* 4H-carborundum (space group P6$_3$mc), Be-for-C substitution, 4H polytype, charge -1, spin 1/2, on the quasi-cubic site of C, about Cs symmetry, nucleus: Si with 3 C at 1.88 to 1.92 Å and 1 Be at 2.02 Å, 2.02 Å from the atom with the most spin, mean of 2 alike: DD-PBE0 on HSE06 geometries (remark: the isotropic part lacks core polarization) isotropic hyperfine constant a(²⁹Si) -146 MHz, silicon-29 dipolar hyperfine coupling constant (A∥ − A$_{iso}$)/2 -28.4 MHz
* beta-trisilicon tetranitride, defect pair of a Ti-for-Si substitution and a Mg-for-Si substitution, charge -1, spin 1/2, about C1 symmetry, nucleus: Si with 4 N at 1.73 to 1.74 Å, 3.33 Å from the atom with the most spin: PBEsol on HSE06 geometries (remark: the isotropic part lacks core polarization) isotropic hyperfine constant a(²⁹Si) 3.80 MHz, silicon-29 dipolar hyperfine coupling constant (A∥ − A$_{iso}$)/2 -0.47 MHz
* diamond cubic Si (space group Fd-3m), Bi on Si's site next to C on Si's site, charge 0, spin 1/2, about C3v symmetry, nucleus: Si with 4 Si at 2.35 to 2.36 Å, 5.6 Å from the atom with the most spin, mean of 3 alike: PBEsol on HSE06 geometries (remark: the isotropic part lacks core polarization) isotropic hyperfine constant a(²⁹Si) -20.3 MHz, silicon-29 dipolar hyperfine coupling constant (A∥ − A$_{iso}$)/2 -0.58 MHz
* alpha-quartz silicon(IV) oxide, defect pair of a Si vacancy and a S-for-O substitution, charge -1, spin 1/2, about C1 symmetry, nucleus: Si with 4 O at 1.58 to 1.65 Å, 3.23 Å from the atom with the most spin: DFT-HSE06 (remark: this charge is never the stable one; the isotropic part lacks core polarization) isotropic hyperfine constant a(²⁹Si) 0.92 MHz, silicon-29 dipolar hyperfine coupling constant (A∥ − A$_{iso}$)/2 -2.79 MHz
* Si2N2O (space group Cmc21), Al on Si's site next to N on O's site, charge 0, spin 1, about C1 symmetry, nucleus: Si with 4 N at 1.69 to 1.75 Å, 1.75 Å from the atom with the most spin: r2SCAN on HSE06 geometries (remark: the isotropic part lacks core polarization) isotropic hyperfine constant a(²⁹Si) 26.6 MHz, silicon-29 dipolar hyperfine coupling constant (A∥ − A$_{iso}$)/2 -0.26 MHz
* ZrSiO4 (space group I41/amd), N on O's site next to a vacancy of O, charge 0, spin 1/2, about Cs symmetry, nucleus: Si with 2 O at 1.63 Å and 1 N at 1.64 Å, with the most spin: DFT-HSE06 (remark: this charge is never the stable one; the isotropic part lacks core polarization) isotropic hyperfine constant a(²⁹Si) -266 MHz, silicon-29 dipolar hyperfine coupling constant (A∥ − A$_{iso}$)/2 -35.5 MHz